First-principles data

1. amorphous InGaZnO₄ with a surface OH density of 6.9 nm⁻², I atom (bonded to Si; accepting an H bond from O) of intact adsorbed SiH2I2, coverage 0.86 per nm²: r2SCAN on r2SCAN+rVV10 geometries (remark: one small patch, and a learned potential made the glass; the surface is metastable, as it has a lower form; at best metastable, as a reacted form is lower) net Bader charge of the iodine atom in the ground state -0.55 e, final-state partial charge on I from Bader analysis, including the charge of the core hole 0.12 e, adsorbate's uptake of Bader electrons in response to core ionisation (overstates the charge transfer) 0.15
2. bare α-Al₂O₃ (0001) substrate, I atom (bonded to Al of the surface) of reacted HfI4 (split into HfI3 (on Al and O) and I (on Al)), coverage 0.73 per nm²: r2SCAN on r2SCAN+rVV10 geometries (remark: other products may be lower) net Bader charge of the iodine atom in the ground state -0.80 e, final-state partial charge on I from Bader analysis, including the charge of the core hole 0.04 e, adsorbate's uptake of Bader electrons in response to core ionisation (overstates the charge transfer) 0.16
3. pristine Mo(110), I atom (bonded to C, and to 3 Mo of the surface) of intact adsorbed EtI, coverage 0.89 per nm²: r2SCAN on r2SCAN+rVV10 geometries (remark: at best metastable, as a reacted form is lower) net Bader charge of the iodine atom in the ground state -0.14 e, final-state partial charge on I from Bader analysis, including the charge of the core hole 0.05 e, adsorbate's uptake of Bader electrons in response to core ionisation (overstates the charge transfer) 0.82
4. bare Ru(0001), I atom (bonded to 3 Ru of the surface) of reacted HI (split into I (on Ru) and H (on Ru)), coverage 0.99 per nm²: r2SCAN on r2SCAN+rVV10 geometries (remark: other products may be lower) net Bader charge of the iodine atom in the ground state -0.17 e, final-state partial charge on I from Bader analysis, including the charge of the core hole 0.07 e, adsorbate's uptake of Bader electrons in response to core ionisation (overstates the charge transfer) 0.76
5. bare, unpassivated NiSi(010) (space group No. 62, Pnma setting, b shortest), I atom (bonded to Si of the surface) of reacted HI (split into I (on Si) and H (on Si)), coverage 0.89 per nm²: r2SCAN on r2SCAN+rVV10 geometries (remark: the thin slab distorts; the surface is metastable, as it has a lower form; other products may be lower) net Bader charge of the iodine atom in the ground state -0.52 e, final-state partial charge on I from Bader analysis, including the charge of the core hole 0.00 e, adsorbate's uptake of Bader electrons in response to core ionisation (overstates the charge transfer) 0.48
6. clean NiAl(110), I atom (bonded to Ti, and to Al of the surface; one of 2 alike) of intact adsorbed TiI4, coverage 1.08 per nm²: r2SCAN on r2SCAN+rVV10 geometries (remark: at best metastable, as a reacted form is lower) net Bader charge of the iodine atom in the ground state -0.56 e, final-state partial charge on I from Bader analysis, including the charge of the core hole -0.04 e, adsorbate's uptake of Bader electrons in response to core ionisation (overstates the charge transfer) 0.69
7. clean (100) surface of silicon with p(2×2) ordering of buckled dimers, I atom (bonded to Si of the surface) of reacted TiI4 (split into I3Ti (on Si) and I (on Si)), coverage 0.85 per nm²: r2SCAN on r2SCAN+rVV10 geometries (remark: other products may be lower) net Bader charge of the iodine atom in the ground state -0.55 e, final-state partial charge on I from Bader analysis, including the charge of the core hole 0.07 e, adsorbate's uptake of Bader electrons in response to core ionisation (overstates the charge transfer) 0.29
8. gaseous iodoethane (EtI), I atom (bonded to C), isolated molecule: r2SCAN on r2SCAN+rVV10 geometries net Bader charge of the iodine atom in the ground state -0.05 e, final-state partial charge on I from Bader analysis, including the charge of the core hole 0.51 e